DFT results

We ran GGA-PBEsol on V3B2 (space group P4/mbm) and found that its ρ_calc is 6.02 g/cc, its formation energy with respect to competing phases is -49 meV per atom and its density of states at the Fermi energy is 0.33 per eV per atom. Measurements on it find a density of 5.75 g/cm³ (tetragonal, theoretical (X-ray) density).
We ran r²SCAN+rVV10 on Mg2Cu3Zn (space group P-3m1) and found that its ρ_calc is 6.08 g/cc, its formation energy with respect to competing phases is 102 meV per atom, its cohesion energy is 3.01 eV per atom and its density of states at the Fermi energy is 0.27 per eV per atom.
When Fe2VGa (space group Fm-3m) is calculated with r²SCAN, the ρ_calc is 7.93 g/cc, the formation energy with respect to competing phases is 18 meV per atom, the cohesion energy is 4.37 eV per atom and the density of states at the Fermi energy is 0.35 per eV per atom.
When C4HfZr4 (space group I4/m) is calculated with r²SCAN, the ρ_calc is 7.54 g/cc, the formation energy with respect to competing phases is 36 meV per atom, the cohesion energy is 7.56 eV per atom and the density of states at the Fermi energy is 0.24 per eV per atom.
We ran r²SCAN on Ba2NbO4 (space group I4/mmm) and found that its ρ_calc is 6.36 g/cc, its formation energy with respect to competing phases is 6 meV per atom, its cohesion energy is 6.15 eV per atom and its density of states at the Fermi energy is 0.30 per eV per atom.
When In31NbS16Sn16 (space group P1) (NSP calculation) is calculated with r²SCAN+rVV10, the ρ_calc is 5.21 g/cc and the cohesion energy is 3.28 eV per atom.
We ran r²SCAN on SrP2 (space group P21/c) and found that its ρ_calc is 3.38 g/cc, its formation energy with respect to competing phases is -1 meV per atom and its cohesion energy is 3.81 eV per atom.
When MgO2Rb2 (space group Ibam) is calculated with r²SCAN+rVV10, the ρ_calc is 4.06 g/cc, the formation energy with respect to competing phases is 10 meV per atom and the cohesion energy is 3.72 eV per atom.
When Cu3SiSe4 (space group I-42m) is calculated with r²SCAN+rVV10, the ρ_calc is 5.48 g/cc, the formation energy with respect to competing phases is -15 meV per atom, the cohesion energy is 3.85 eV per atom and the density of states at the Fermi energy is 0.66 per eV per atom.
When Hf4AlC2N (space group P63mc) is calculated with r²SCAN, the ρ_calc is 11.39 g/cc, the formation energy with respect to competing phases is 53 meV per atom, the cohesion energy is 7.32 eV per atom and the density of states at the Fermi energy is 0.52 per eV per atom.
When SbScSe3 (space group R3m) is calculated with rev-vdW-DF2, the ρ_calc is 5.27 g/cc and the formation energy with respect to competing phases is 28 meV per atom.
When LiO6TaTe (space group P-42_1m) is calculated with r²SCAN+rVV10, the ρ_calc is 6.62 g/cc, the formation energy with respect to competing phases is 118 meV per atom and the cohesion energy is 5.30 eV per atom.
When Ag5AlMg2 (space group Pbam) is calculated with DFT-LDA, the ρ_calc is 7.90 g/cc, the formation energy with respect to competing phases is 3 meV per atom and the density of states at the Fermi energy is 0.26 per eV per atom.
We ran r²SCAN on Au8BaSn3Sr2 (space group Pnnm) and found that its ρ_calc is 11.25 g/cc, its formation energy with respect to competing phases is 7 meV per atom, its cohesion energy is 3.66 eV per atom and its density of states at the Fermi energy is 0.29 per eV per atom.
We ran HSE on CaCr2Mg28O32Zn (space group Fmmm) and found that its ρ_calc is 3.81 g/cc and its formation energy with respect to competing phases is 62 meV per atom.
We ran r²SCAN on CuMg2Pd5 (space group Pbam) and found that its ρ_calc is 9.06 g/cc, its formation energy with respect to competing phases is 14 meV per atom, its cohesion energy is 3.94 eV per atom and its density of states at the Fermi energy is 0.45 per eV per atom.